{"compound": "Ca2MoO5", "space_group": "C2, no. 5", "system": "(001) biaxial strain, ε = -0.75%", "method": "r²SCAN", "E_strained − E_unstrained [meV atom⁻¹]": 0.815, "average in-plane stress (tensile positive) [GPa]": -0.917}
{"compound": "PoSe2", "space_group": "R-3m, no. 166", "system": "ε_[1-100] = +3%, uniaxial", "method": "rev-vdW-DF2", "E_strained − E_unstrained [meV atom⁻¹]": 4.417, "uniaxial normal stress (compression negative) [GPa]": 1.639}
{"compound": "cubic cesium lead trichloride", "space_group": "Pm-3m, no. 221", "system": "(001) biaxial strain, ε = -2%", "method": "MACE-MPA-0 (machine-learned potential)", "E_strained − E_unstrained [meV atom⁻¹]": 5.302, "average in-plane stress (tensile positive) [GPa]": -1.178}
{"compound": "δ-AuSn", "space_group": "P63/mmc", "system": "-1% biaxial strain in the (0001) plane", "method": "CHGNet 0.3.0 (machine-learned potential)", "E_strained − E_unstrained [meV atom⁻¹]": 0.419, "average in-plane stress (tensile positive) [GPa]": -0.317}